Calculated properties

Calculations on Ti2TaIn (space group P4/mmm) with r2SCAN meta-GGA yield a Ti 3d PDOS per atom integrated over occupied states of 2.9, a centre of gravity of the occupied Ti 3d states with respect to the Fermi energy of -1.25 eV, a Ta 5d PDOS per atom integrated over occupied states of 4.1, a centre of gravity of the occupied Ta 5d states with respect to the Fermi energy of -1.42 eV, an In 5s PDOS per atom integrated over occupied states of 1.2 and a centre of gravity of the occupied In 5s states with respect to the Fermi energy of -6.04 eV.